r2SCAN meta-GGA run on AlBiO4 (P3121) finished: theoretical density = 5.401 g/cm³, ⟨d_NN⟩ = 1.798 Å, lattice parameter a = 5.141 Å, lattice constant c = 12.09 Å, average Bi-site bond length (4 nearest neighbors) = 1.992 Å
r2SCAN meta-GGA run on CoPtB2 (Amm2, #38) finished: theoretical density = 12.43 g/cm³, ⟨d_NN⟩ = 1.995 Å, lattice parameter a = 3.123 Å, b = 3.162 Å, lattice constant c = 7.461 Å, average Pt-site bond length (7 nearest neighbors) = 2.274 Å
r2SCAN meta-GGA run on VCrNi8 (P4/m, #83) finished: theoretical density = 8.941 g/cm³, ⟨d_NN⟩ = 2.451 Å, lattice parameter a = 5.554 Å, lattice constant c = 3.446 Å, average V-site bond length (12 nearest neighbors) = 2.476 Å
r2SCAN meta-GGA run on Sc4GaC2Sb (P-6m2) finished: theoretical density = 4.663 g/cm³, ⟨d_NN⟩ = 2.478 Å, lattice parameter a = 3.365 Å, lattice constant c = 14.35 Å, average Ga-site bond length (12 nearest neighbors) = 3.189 Å
r2SCAN meta-GGA run on infinite-layer SrCuO2 finished: theoretical density = 5.749 g/cm³, ⟨d_NN⟩ = 2.121 Å, lattice parameter a = 3.916 Å, lattice constant c = 3.450 Å, average Cu-site bond length (4 nearest neighbors) = 1.958 Å [measured: a = 3.925 Å (synthesised at high pressure and temperature); SrCuO2 (Cmcm): density 5.32 g/cm³ (single crystal, X-ray density)]
r2SCAN meta-GGA run on ZrZnSn2 (P4/mmm, #123) finished: theoretical density = 7.754 g/cm³, ⟨d_NN⟩ = 3.066 Å, lattice parameter a = 4.500 Å, lattice constant c = 4.166 Å, average Sn-site bond length (12 nearest neighbors) = 3.105 Å
r2SCAN meta-GGA run on RbB3S5 (P1) finished: theoretical density = 2.324 g/cm³, ⟨d_NN⟩ = 1.991 Å, lattice parameter a = 5.493 Å, b = 6.081 Å, lattice constant c = 6.548 Å, average Rb-site bond length (16 nearest neighbors) = 3.744 Å
GGA-PBEsol run on Ca2LaO3 (P-3m1, #164) finished: theoretical density = 5.083 g/cm³, ⟨d_NN⟩ = 2.417 Å, lattice parameter a = 3.417 Å, lattice constant c = 8.629 Å, average La-site bond length (6 nearest neighbors) = 2.541 Å
r²SCAN+D3(BJ) run on CuGaSTe (P-3m1, #164) finished: theoretical density = 5.302 g/cm³, ⟨d_NN⟩ = 2.396 Å, lattice parameter a = 3.686 Å, lattice constant c = 15.60 Å, average Cu-site bond length (4 nearest neighbors) = 2.462 Å
r2SCAN meta-GGA run on RuCuO3 (Pmmm) finished: theoretical density = 6.340 g/cm³, ⟨d_NN⟩ = 1.955 Å, lattice parameter a = 3.084 Å, b = 3.547 Å, lattice constant c = 5.090 Å, average Cu-site bond length (4 nearest neighbors) = 2.145 Å
r²SCAN+rVV10 run on Hf2ZrSnS8 (C2/m, #12) finished: theoretical density = 4.995 g/cm³, ⟨d_NN⟩ = 2.552 Å, lattice parameter a = 11.81 Å, b = 7.311 Å, lattice constant c = 8.662 Å, conventional-cell β = 133.0 degrees
r2SCAN meta-GGA run on CsGeSe3 (P-1, #2) finished: theoretical density = 4.258 g/cm³, ⟨d_NN⟩ = 2.605 Å, lattice parameter a = 7.027 Å, b = 7.501 Å, lattice constant c = 7.828 Å, average Ge-site bond length (5 nearest neighbors) = 2.570 Å [measured: CsGeSe3 (orthorhombic): density 4.319 g/cm³ (single crystal, calculated from X-ray cell)]
r2SCAN meta-GGA run on ordered Mg0.5Zn0.5O (P4/mmm, #123), 1 + 1 superlattice finished: theoretical density = 5.300 g/cm³, ⟨d_NN⟩ = 2.117 Å, lattice parameter a = 3.001 Å, lattice constant c = 4.234 Å, mean Mg–neighbor distance (6 nearest neighbors) = 2.120 Å, mean Zn–neighbor distance (6 nearest neighbors) = 2.120 Å
r2SCAN meta-GGA run on CsLiTeBr4Cl2 (C2) finished: theoretical density = 3.270 g/cm³, ⟨d_NN⟩ = 2.722 Å, lattice parameter a = 6.839 Å, b = 12.08 Å, lattice constant c = 8.098 Å, conventional-cell β = 92.54 degrees
r2SCAN meta-GGA run on half-Heusler TiPdSn finished: theoretical density = 7.697 g/cm³, ⟨d_NN⟩ = 2.674 Å, lattice parameter a = 6.176 Å, average Ti-site bond length (4 nearest neighbors) = 2.674 Å
HSE06 hybrid DFT run on MgZnP (C2/m, #12) finished: theoretical density = 3.574 g/cm³, ⟨d_NN⟩ = 2.503 Å, lattice parameter a = 8.675 Å, b = 3.877 Å, lattice constant c = 6.764 Å, conventional-cell β = 99.65 degrees